Computed values

Q: What does DFT-HSE06 give for substitutional Os on the Hf site in m-HfO2 (net spin 1 μB at charge -3 and 0 μB at charge -4, in a metastable form at charge -3) (remark: one charge is never the lowest (negative U))?
A: The E(-3/-4) - E_VBM is 4.31 eV and the E_CBM - E(-3/-4) is 1.41 eV.

Q: What does DFT-r2SCAN give for substitutional Au on the Zr site in m-ZrO2 (in its lowest form at each charge) (remark: one charge would lose its carrier to a band; not checked against measurements)?
A: The E(+2/+1) - E_VBM is -0.23 eV, the pressure coefficient of ε(+2/+1) − EV is 10 meV/GPa and the pressure coefficient of the energy separation from the (+2/+1) level up to the CBM is -9 meV/GPa.

Task: estimate the DD-RSH-CAM + a hydrogenic model with r2SCAN's band mass result for substitutional Sb on the Sn site in inverse spinel Zn2SnO4 (space group P4_122) (remark: the host's gap may be too wide; this method missed its lab check).
Answer: E(+1/0) - E_VBM 4.75 eV and donor ionization energy (+1/0) 0.03 eV

Task: estimate the r2SCAN+rVV10 with HSE06 band edges + a hydrogenic model with r2SCAN's band mass result for interstitial Mg in InSb (remark: an unsure finite-size correction; a lower state may be missing; spin-orbit coupling matters here, and is left out; this method missed its lab check).
Answer: E(+2/+1) - E_VBM 0.35 eV, E_CBM - E(+2/+1) 0.01 eV, E(+1/0) - E_VBM 0.36 eV and donor ionization energy (+1/0) 0.00 eV

Q: What does dielectric-dependent range-separated hybrid r2SCAN give for Hf on W's site beside an adatom of H in free-standing monolayer 2H-WSe2 (remark: depends on the cell's size; the same atoms are lower as another defect; a charge is only barely stable; such values missed their lab check)?
A: The E(+1/0) - E_VBM is 0.08 eV, the donor ionization energy (+1/0) is 2.50 eV and the (+1/0) charge transition level relative to the vacuum level is -5.69 eV.

Task: estimate the rev-vdW-DF2 result for O_ad on free-standing puckered single-layer SnS (remark: one charge is never the lowest in HSE06 (negative U); an unsure charge correction; such values missed their lab check).
Answer: E(+2/+1) - E_VBM -0.42 eV, E_CBM - E(+2/+1) 1.93 eV and (+2/+1) charge transition level relative to the vacuum level -5.21 eV

Task: estimate the rev-vdW-DF2 result for free-standing 2H-WS2 monolayer with Ru at the W site (remark: such values missed their lab check).
Answer: acceptor ionization energy (0/-1) 1.88 eV, E_CBM - E(0/-1) -0.01 eV and (0/-1) charge transition level relative to the vacuum level -4.05 eV

Q: What does HISS give for F at a substitutional site in cubic diamond (C) (net spin 1 μB at charge 0 and 2 μB at charge -1) (remark: may be a broken-symmetry spin state; this method missed its lab check)?
A: The acceptor ionization energy (0/-1) is 4.19 eV and the E_CBM - E(0/-1) is 1.83 eV.

Task: estimate the DFT-HSE06 result for interstitial Ti in cubic Y2O3 (space group Ia-3) (remark: a lower state may be missing; less sure for a partly filled d or f shell; the host's gap may be too narrow; this method missed its lab check).
Answer: E(+4/+3) - E_VBM 2.50 eV, E_CBM - E(+4/+3) 3.16 eV, E(+3/+2) - E_VBM 3.01 eV, E_CBM - E(+3/+2) 2.65 eV, E(+2/+1) - E_VBM 4.17 eV and E_CBM - E(+2/+1) 1.49 eV

Q: What does DD-r2SCAN give for In at a substitutional site complexed with Ga at a substitutional site in Si (in its lowest form at each charge) (remark: the pair may not be bound)?
A: The E(-1/-2) - E_VBM is 1.07 eV, the pressure coefficient of ε(-1/-2) − EV is -3 meV/GPa and the pressure coefficient of the energy separation from the (-1/-2) level up to the CBM is -14 meV/GPa.

Task: estimate the HISS result for a Si vacancy in quartz (SiO2) (space group P3_221) (net spin 1 μB at charge -1 and 0 μB at charge -2, in a metastable form at charge -2) (remark: one charge is never the lowest (negative U); this method missed its lab check).
Answer: E(-1/-2) - E_VBM 5.07 eV and E_CBM - E(-1/-2) 3.90 eV

Q: What does DFT-HSE06 give for substitutional Mo on the In site in InP (remark: less sure for a partly filled d or f shell)?
A: The E(+1/0) - E_VBM is 1.01 eV and the donor ionization energy (+1/0) is 0.41 eV.

Task: estimate the DFT-HSE06 result for interstitial Cr in In4AsP3 (space group P-43m) (an ordered alloy) (remark: a lower state may be missing; less sure for a partly filled d or f shell; a charge may not be stable; this method missed its lab check).
Answer: E(+2/+1) - E_VBM 0.09 eV and E_CBM - E(+2/+1) 1.05 eV

Q: What does r2SCAN+rVV10 with HSE06 band edges give for interstitial Co in ZnTe (remark: a lower state may be missing; spin-orbit coupling matters here, and is left out; less sure for a partly filled d or f shell)?
A: The E(+1/0) - E_VBM is 1.79 eV and the donor ionization energy (+1/0) is 0.54 eV.

Q: What does r2SCAN with HSE06 band edges give for interstitial Co in MgO (space group Fm-3m) (remark: a lower state may be missing; less sure for a partly filled d or f shell; an unsure finite-size correction; the host's gap may be too narrow)?
A: The E(+3/+2) - E_VBM is 0.81 eV and the E_CBM - E(+3/+2) is 5.73 eV.

Task: estimate the DD-r2SCAN result for substitutional Nb on the Si site in β-Si3N4 (space group P6_3/m) (net spin 0 μB at charge +1 and 1 μB at charge 0).
Answer: E(+1/0) - E_VBM 3.00 eV and donor ionization energy (+1/0) 3.95 eV

Q: What does DFT-HSE06 give for Al on C's site in Si2CN4 (space group Aea2) (remark: the host's gap may be too narrow; not checked against measurements)?
A: The E(+3/0) - E_VBM is 1.32 eV, the E_CBM - E(+3/0) is 4.49 eV, the acceptor ionization energy (0/-1) is 2.17 eV and the E_CBM - E(0/-1) is 3.64 eV.

Task: estimate the DD-r2SCAN result for substitutional Tc on the In site in c-In2O3 (in its lowest form at each charge) (remark: its two charges lie on unlike sites or axes; not checked against measurements).
Answer: E(+2/+1) - E_VBM 1.48 eV, pressure coefficient of ε(+2/+1) − EV -5 meV/GPa and pressure coefficient of the energy separation from the (+2/+1) level up to the CBM 41 meV/GPa

Task: estimate the r2SCAN with HSE06 band edges result for substitutional Ge on the La site in A-type La2O3 (remark: r2SCAN misplaces the host's 4f levels; the host's gap may be too narrow; this method missed its lab check).
Answer: E(+1/-1) - E_VBM 3.24 eV and E_CBM - E(+1/-1) 2.05 eV

Task: estimate the DFT-r2SCAN result for the Bi–vacancy pair in Ge (net spin 1 μB at charge -2 and 0 μB at charge -3) (remark: depends on the cell's size; one charge would lose its carrier to a band; this method missed its lab check).
Answer: E(-2/-3) - E_VBM 0.47 eV and E_CBM - E(-2/-3) -0.02 eV

Q: What does dielectric-dependent range-separated hybrid r2SCAN give for a vacancy of B beside a vacancy of N in free-standing monolayer h-BN (remark: such values missed their lab check)?
A: The E(+1/0) - E_VBM is 0.92 eV, the (+1/0) charge transition level relative to the vacuum level is -6.92 eV, the acceptor ionization energy (0/-1) is 4.08 eV and the (0/-1) charge transition level relative to the vacuum level is -3.77 eV.

Q: What does DD-RSH-CAM give for interstitial As in trigonal YOF (remark: a lower state may be missing; the guest may have taken a host atom's site; the host's gap may be too wide; this method missed its lab check)?
A: The E(+3/+1) - E_VBM is 4.84 eV, the E_CBM - E(+3/+1) is 3.69 eV, the E(-1/-3) - E_VBM is 5.57 eV and the E_CBM - E(-1/-3) is 2.96 eV.

Q: What does DD-RSH-CAM give for interstitial Co in β-Ga2O3 (space group C2/m) (remark: a lower state may be missing; less sure for a partly filled d or f shell; the host's gap may be too wide; this method missed its lab check)?
A: The E(+3/+2) - E_VBM is 2.35 eV, the E_CBM - E(+3/+2) is 3.39 eV, the E(+2/+1) - E_VBM is 5.14 eV and the E_CBM - E(+2/+1) is 0.60 eV.

Q: What does DD-RSH-CAM give for substitutional Ga on the Nb site in B-Nb2O5?
A: The acceptor ionization energy (0/-1) is 1.53 eV, the E_CBM - E(0/-1) is 3.44 eV, the E(-1/-2) - E_VBM is 2.20 eV and the E_CBM - E(-1/-2) is 2.76 eV.

Task: estimate the rev-vdW-DF2 result for Te on S's site in free-standing monolayer 1T-SnS2 (remark: such values missed their lab check).
Answer: E(+2/0) - E_VBM -0.12 eV, E_CBM - E(+2/0) 1.60 eV and (+2/0) charge transition level relative to the vacuum level -7.06 eV

Task: estimate the rev-vdW-DF2 result for Sn_In point defect in suspended monolayer InSe (remark: a carrier spreads over the cell; such values missed their lab check).
Answer: E(+1/0) - E_VBM 1.05 eV, donor ionization energy (+1/0) 0.41 eV, (+1/0) charge transition level relative to the vacuum level -5.10 eV, acceptor ionization energy (0/-1) 1.71 eV, E_CBM - E(0/-1) -0.25 eV and (0/-1) charge transition level relative to the vacuum level -4.45 eV

Q: What does DD-RSH-CAM give for interstitial Zn in zinc-blende AlAs (space group F-43m) (remark: a lower state may be missing; a charge may not be stable; this method missed its lab check)?
A: The E(+2/+1) - E_VBM is 1.44 eV, the E_CBM - E(+2/+1) is 0.79 eV, the E(+1/0) - E_VBM is 1.48 eV and the donor ionization energy (+1/0) is 0.75 eV.

Task: estimate the DFT-r2SCAN result for amorphous indium gallium oxide (In:Ga = 3:1 in atomic ratio) with interstitial oxygen (at a site where it rests at charge 0 as a peroxide ion, with O bonded to In at 2.16 Å, In at 2.25 Å, In at 2.45 Å, and O bonded to Ga at 2.01 Å, In at 2.10 Å) (remark: a learned potential made the glass; not checked against measurements, and a related check on crystals missed; one site in one model).
Answer: E(0/-2) - E_VBM 0.89 eV

Task: estimate the DD-RSH-CAM result for interstitial F in 2H-MoSe2 (space group P6_3/mmc) (remark: a lower state may be missing; a charge may not be stable; this method missed its lab check).
Answer: E(+1/-1) - E_VBM 0.10 eV and E_CBM - E(+1/-1) 1.29 eV

Task: estimate the r2SCAN with HSE06 band edges result for interstitial Mn in zincblende GeSi (space group F-43m) (remark: a lower state may be missing; less sure for a partly filled d or f shell).
Answer: E(+1/0) - E_VBM 0.72 eV and donor ionization energy (+1/0) 0.38 eV

Q: What does DFT-HSE06 give for an As vacancy complexed with substitutional Si on the Ga site in GaAs (net spin 1 μB at charge +1 and 0 μB at charge 0) (remark: one charge is never the lowest (negative U))?
A: The E(+1/0) - E_VBM is 0.28 eV and the donor ionization energy (+1/0) is 1.06 eV.

Task: estimate the DFT-HSE06 result for substitutional Ga on the Bi site in rhombohedral Bi2Te3 (space group R-3m) (remark: a charge may not be stable; spin-orbit coupling matters here, and is left out; this method missed its lab check).
Answer: E(0/-2) - E_VBM 0.68 eV and E_CBM - E(0/-2) 0.16 eV